First-principles data

Crystal  Functional  Remark  Result
ScVO4(110) on top of Cu2CdSiS4(110)  r2SCAN+rVV10 with HSE06 band edges  -  valence band offset (ScVO4 relative to Cu2CdSiS4) -3.05 eV; conduction band offset (ScVO4 relative to Cu2CdSiS4) -1.26 eV
Ba2PCl(10-14) on top of BaHBr(001)  r2SCAN+rVV10 with HSE06 band edges  -  valence band offset (Ba2PCl relative to BaHBr) 1.75 eV; conduction band offset (Ba2PCl relative to BaHBr) -0.517 eV
F-43m ZnS(110) on R3c BiFeO3(11-20)  r2SCAN+rVV10 with HSE06 band edges  -  valence band offset (ZnS relative to BiFeO3) 0.865 eV; conduction band offset (ZnS relative to BiFeO3) 0.889 eV
P3221 SiO2(01-11) on Pbcm CaNb2O4(011)  r2SCAN+rVV10 with HSE06 band edges  -  valence band offset (SiO2 relative to CaNb2O4) -4.44 eV; conduction band offset (SiO2 relative to CaNb2O4) 1.33 eV
CuInTe2(110) on top of BP(110)  r2SCAN+rVV10 with HSE06 band edges  -  valence band offset (CuInTe2 relative to BP) 0.324 eV; conduction band offset (CuInTe2 relative to BP) -0.795 eV
CdZnTe2(100) [zincblende (110)] on top of InGaP2(112) [zincblende (110)]  r2SCAN+rVV10 with HSE06 band edges  -  valence band offset (CdZnTe2 relative to InGaP2) -0.295 eV; conduction band offset (CdZnTe2 relative to InGaP2) -0.546 eV
Al2TiO5(010) on top of BaSnO3(110)  r2SCAN+rVV10 with HSE06 band edges  -  valence band offset (Al2TiO5 relative to BaSnO3) 0.124 eV; conduction band offset (Al2TiO5 relative to BaSnO3) 2.26 eV
Pmn21 Cu2HgSiSe4(110) on P42/nmc ZrO2(101)  r2SCAN+rVV10 with HSE06 band edges  -  valence band offset (Cu2HgSiSe4 relative to ZrO2) 2.90 eV; conduction band offset (Cu2HgSiSe4 relative to ZrO2) -1.75 eV
SiO2(101) [I-42d] on top of InF3(0001)  r2SCAN+rVV10 with HSE06 band edges  -  valence band offset (SiO2 relative to InF3) 2.40 eV; conduction band offset (SiO2 relative to InF3) 3.79 eV
K2S3(100) on top of BaSnO3(110)  r2SCAN+rVV10 with HSE06 band edges  -  valence band offset (K2S3 relative to BaSnO3) 2.28 eV; conduction band offset (K2S3 relative to BaSnO3) 2.06 eV
DyCl3(001) on top of MgTi2O5(023)  r2SCAN+rVV10 with HSE06 band edges  4f levels left out  valence band offset (DyCl3 relative to MgTi2O5) 0.717 eV; conduction band offset (DyCl3 relative to MgTi2O5) 1.05 eV
CuScO2(10-10) on top of MoSe2(0001)  r2SCAN+rVV10 with HSE06 band edges  -  valence band offset (CuScO2 relative to MoSe2) -0.276 eV; conduction band offset (CuScO2 relative to MoSe2) 1.98 eV
rhombohedral Ga2O3(01-12) on top of ZnPtF6(01-12)  r2SCAN+rVV10 with HSE06 band edges  -  valence band offset (Ga2O3 relative to ZnPtF6) -0.282 eV; conduction band offset (Ga2O3 relative to ZnPtF6) 0.0852 eV
F-43m CdSe(111)A on R-3m Sb2Te2Se(0001)  r2SCAN+rVV10 with HSE06 band edges  -  valence band offset (CdSe relative to Sb2Te2Se) -0.261 eV; conduction band offset (CdSe relative to Sb2Te2Se) 0.922 eV
Mg2Ge(110) on top of Ge(110), lattice match 3  r2SCAN+rVV10 with HSE06 band edges  -  valence band offset (Mg2Ge relative to Ge) -0.323 eV; conduction band offset (Mg2Ge relative to Ge) -0.573 eV
ferroelectric orthorhombic ZrO2(210) on top of AlGaN2(100) [wurtzite (11-20)]  r2SCAN+rVV10 with HSE06 band edges  -  valence band offset (ZrO2 relative to AlGaN2) -1.28 eV; conduction band offset (ZrO2 relative to AlGaN2) -0.166 eV